Computed values

With HSE06 hybrid DFT, we obtain for Co8MoNb2Ta (space group No. 156) an electronic density of states near the Fermi level (within about 0.4 eV) of 0.485 states/eV per atom, a near-EF spin polarization of -6.05 % and a maximum atom-resolved spin moment of 2.223 μ_B.
Calculations on SnHg5S3TeSe2 (space group Cm) with HLE17 yield an electronic density of states near the Fermi level (within about 0.4 eV) of 0.194 states/eV per atom.
Calculations on Al2Mn6ScGe4 (space group No. 187) (moments aligned ferromagnetically) with TASK yield an electronic density of states near the Fermi level (within about 0.4 eV) of 0.518 states/eV per atom, a near-EF spin polarization of -39.09 % and a maximum atom-resolved spin moment of 2.760 μ_B.
With r2SCAN meta-GGA, we obtain for BaHg2 (space group Imma) an electronic density of states near the Fermi level (within about 0.4 eV) of 0.665 states/eV per atom.
Calculations on W3NbSSe7 (space group No. 156) (P = 4.5 GPa) with HSE06+D3(BJ) yield an electronic density of states near the Fermi level (within about 0.4 eV) of 0.168 states/eV per atom.
Calculations on Pd6TaSc (space group No. 38) with r2SCAN meta-GGA yield an electronic density of states near the Fermi level (within about 0.4 eV) of 0.495 states/eV per atom and an energy relative to the P4/mmm ordering of -0.375 meV atom⁻¹.
With r2SCAN meta-GGA, we obtain for Ni9YLa2 (space group No. 166) (+3.38% shear, axes [0001] and [1-100]) an electronic density of states near the Fermi level (within about 0.4 eV) of 0.926 states/eV per atom, an E_strained − E_unstrained of 2.320 meV atom⁻¹ and a shearing stress of 1.495 GPa.
With DFT-LDA, we obtain for Pt4S3Se3Te2 (space group No. 8) (+3.6% shear, axes [100] and [010]) an electronic density of states near the Fermi level (within about 0.4 eV) of 0.333 states/eV per atom.
Calculations on Nb2Fe3Co (space group P63/mmc) with PBEsol+SOC yield an electronic density of states near the Fermi level (within about 0.4 eV) of 1.306 states/eV per atom, a maximum atom-resolved spin moment of 0.960 μ_B and a largest single-atom μ_orb (magnitude) of 0.026 μ_B.
With DFT-LDA, we obtain for C16H8Br8GaS4Se8 (space group No. 15) (uniaxially strained by +1% along [001], zero transverse strain) an electronic density of states near the Fermi level (within about 0.4 eV) of 0.072 states/eV per atom.
Calculations on Nb3HfO8 (space group Pmmm) with LAK yield an electronic density of states near the Fermi level (within about 0.4 eV) of 0.407 states/eV per atom.
Calculations on PdCaGe (space group No. 14) (keeping the CaPdSi lattice) with HSE12s yield an electronic density of states near the Fermi level (within about 0.4 eV) of 0.327 states/eV per atom.
Calculations on In3Au2Ni6Pd (space group No. 156) with DFT (PBEsol) yield an electronic density of states near the Fermi level (within about 0.4 eV) of 0.884 states/eV per atom.
With HISS, we obtain for Mo13Nb3 (space group No. 38) an electronic density of states near the Fermi level (within about 0.4 eV) of 0.405 states/eV per atom.
Calculations on La3Ni2O6 (space group I4/mmm) (+2.4% biaxial strain in the (001) plane, other dimensions held) with DFT (PBEsol) yield an electronic density of states near the Fermi level (within about 0.4 eV) of 0.667 states/eV per atom, an E_strained − E_unstrained of 17.90 meV atom⁻¹ and a half-trace of the in-plane stress tensor (compression negative) of 8.580 GPa.
With WC, we obtain for Sn3TiS4Te4 (space group No. 5) (biaxial ε∥ = +1.5%, (100) plane) an electronic density of states near the Fermi level (within about 0.4 eV) of 0.427 states/eV per atom.
With PBEsol+SOC, we obtain for U3O8 (space group No. 65) (biaxial ε∥ = +0.75%, (010) plane) (remark: doubtful) an electronic density of states near the Fermi level (within about 0.4 eV) of 0.947 states/eV per atom, a maximum atom-resolved spin moment of 0.434 μ_B and a largest single-atom μ_orb (magnitude) of 0.648 μ_B.
Calculations on GaMnZr2Hf3Sb2 (space group No. 38) (collinear AFM, moments changing sign from one (100) plane to the next) with r2SCAN meta-GGA yield an electronic density of states near the Fermi level (within about 0.4 eV) of 0.539 states/eV per atom, a maximum atom-resolved spin moment of 4.154 μ_B and an energy referenced to the solution from a ferromagnetic initial guess of 120.3 meV per Mn atom.
With DFT (PBEsol), we obtain for CoU2S5 (space group No. 15) (+4.5% biaxial strain parallel to (001), zero out-of-plane strain) an electronic density of states near the Fermi level (within about 0.4 eV) of 1.475 states/eV per atom, a near-EF spin polarization of 75.94 %, a maximum atom-resolved spin moment of 1.655 μ_B, an E_strained − E_unstrained of 32.27 meV atom⁻¹ and a half-trace of the in-plane stress tensor (compression negative) of 6.027 GPa.
Calculations on PtMo2ReTe8 (space group No. 10) with r²SCAN+rVV10 yield an electronic density of states near the Fermi level (within about 0.4 eV) of 0.768 states/eV per atom.
Calculations on CHN5Te3 (space group No. 9) with DFT-LDA yield an electronic density of states near the Fermi level (within about 0.4 eV) of 0.222 states/eV per atom.
Calculations on CoCu2S3 (space group No. 59) (under uniaxial strain of +0.5% in the [001] direction) with DFT (PBEsol) yield an electronic density of states near the Fermi level (within about 0.4 eV) of 0.667 states/eV per atom, an E_strained − E_unstrained of 0.063 meV atom⁻¹ and a σ (uniaxial, tension positive) of 0.110 GPa.
Calculations on Al2TiLa3O9 (space group No. 164) (biaxial ε∥ = +1.5%, (11-20) plane) with r2SCAN meta-GGA yield an electronic density of states near the Fermi level (within about 0.4 eV) of 0.133 states/eV per atom, a near-EF spin polarization of 73.55 %, a maximum atom-resolved spin moment of 0.732 μ_B, an E_strained − E_unstrained of -3.745 meV atom⁻¹ and a half-trace of the in-plane stress tensor (compression negative) of 3.461 GPa.
Calculations on Ti3B2O (space group No. 12) with r²SCAN+D3(BJ)-ATM yield an electronic density of states near the Fermi level (within about 0.4 eV) of 0.255 states/eV per atom.